| crystal | symmetry | theory | result |
|---|---|---|---|
| La₆Ag₅Au | Cmmm, #65 | r2SCAN meta-GGA | La 5d partial density of states at the Fermi level per eV per La atom 1.08; La 4f partial density of states at the Fermi level per eV per La atom 0.13; Ag 4d partial density of states at the Fermi level per eV per Ag atom 0.068; Au 5d partial density of states at the Fermi level per eV per Au atom 0.088 |
| Hg₂ZnO₂(SeO₄) | P-1, #2 | r2SCAN meta-GGA | computed lowest direct bandgap 1.79 eV; computed band gap with SOC 1.77 eV |
| CaNbGe₃ | P6₃/mmc, #194 | r2SCAN meta-GGA | Fermi-level density of states 0.25 per eV per atom |
| ZnGa₅Al | P4/mmm, #123 | r2SCAN meta-GGA | Zn–Ga nearest-neighbor distance 2.67 angstrom; Ga–Al nearest-neighbor distance 2.80 angstrom |
| Li2Pd3O4 | Immm | r2SCAN meta-GGA | formation energy per atom -1.05 eV/atom |
| Tl₃Ca₂NpSe₆ | C2/m, #12 | r2SCAN+rVV10 | me*[010] 3.2 m_0; electron effective mass at 3° from the a axis 5.5 m_0; electron m* at 3° relative to the a–b plane normal 11 m_0 |
| AgPtH₂Cl₈ | C2/m, #12 | r2SCAN+rVV10 | size of the spin moment per silver atom with spin-orbit interaction included 0.35 μ_B |
| HP-rubidium triborate | - | r2SCAN meta-GGA | mean Bader effective charge QB of Rb 0.89 e; mean Bader effective charge QB of B 2.44 e; mean Bader effective charge QB of O -1.64 e |
| V₁₂Au₃Si | Pmmm, #47 | r2SCAN meta-GGA | density of states at the Fermi level with spin-orbit coupling 1.04 per eV per atom |
| Ca6Pt5Au | Immm | r2SCAN meta-GGA | product of resistivity and electron mean free path along the least favourable axis 28.1 ×10⁻¹⁶ Ω m² |
| LaNiP₂ | I-4m2, #119 | r2SCAN meta-GGA | abs(CQ) for Ni 6.16 MHz; highest NQR transition frequency for Ni 3.08 MHz; principal EFG component Vzz at the P site 7.73 ×10²¹ V/m²; η of the EFG at P 0.41 |
| MgSe₂ | R-3m, #166 | r2SCAN meta-GGA | mean Bader effective charge QB of Mg 1.67 e; mean Bader effective charge QB of Se -0.83 e |
| YMnPdSi₂ | I-4m2, #119 | r2SCAN meta-GGA | asymptotic Curie temperature -130 K |
| Nb₃W(PO₄)₆ | R3, #146 | r2SCAN+U | principal EFG component Vzz at the W site 1.58 ×10²¹ V/m²; η of the EFG at W 0.00 |
| Gd₂W₂O₉ | P2₁/c, #14 | HSE06 hybrid DFT | computed electronic band gap 4.74 eV |
| Sr₂ScInTe₅ | Cmc2₁, #36 | r2SCAN+rVV10 | n(Sc 3d) per atom summed over filled states 1.6; centroid of the occupied Sc 3d PDOS (E_VBM = 0) -1.92 eV; n(In 5s) per atom summed over filled states 1.1; centroid of the occupied In 5s PDOS (E_VBM = 0) -6.27 eV; n(In 5p) per atom summed over filled states 1.8; n(Te 5s) per atom summed over filled states 1.8 |
| Zn₃AsIBr₂ | Pm, #6 | r2SCAN+rVV10 | Zn–As nearest-neighbor distance 2.35 angstrom; Zn–Br nearest-neighbor distance 2.43 angstrom; Zn–I nearest-neighbor distance 2.71 angstrom |
| C₉H₁₃N₃O₄ | P-1, #2 | r2SCAN+rVV10 | hole mass 5° off the a-axis 3.2 m_0; effective mass of holes at an angle of 6° to [01−1] 14 m_0; effective mass of holes at an angle of 16° to [1−1−1] 50 m_0 |
| Ca4AlTi3Si4O19F | P-1 | r2SCAN meta-GGA | me*[010] 0.79 m_0; effective mass of electrons at an angle of 6° to the normal of the (100) plane 8.3 m_0 |
| G-lanthanum disilicate | - | r2SCAN meta-GGA | elastic stiffness C46 -7.1 GPa |
| PaGeO₄Br | C2/m, #12 | r2SCAN meta-GGA | average atomic basin volume of protactinium from Bader analysis 15.8 Å3; average atomic basin volume of germanium from Bader analysis 7.9 Å3; average atomic basin volume of oxygen from Bader analysis 14.9 Å3; average atomic basin volume of bromine from Bader analysis 32.3 Å3 |
| Sr5Ca2 | C2/m | r2SCAN meta-GGA | d(log moment)/d(log volume) 2.55; K 13.3 GPa |
| IrCuB | Fdd2, #43 | r2SCAN meta-GGA | elastic stiffness C11 287 GPa; elastic stiffness C12 112 GPa; elastic stiffness C13 190 GPa; elastic stiffness C22 296 GPa; elastic stiffness C23 161 GPa; elastic stiffness C33 348 GPa |
| Na₂PtTeO₆ | P-31c, #163 | r2SCAN meta-GGA | computed electronic band gap 2.67 eV |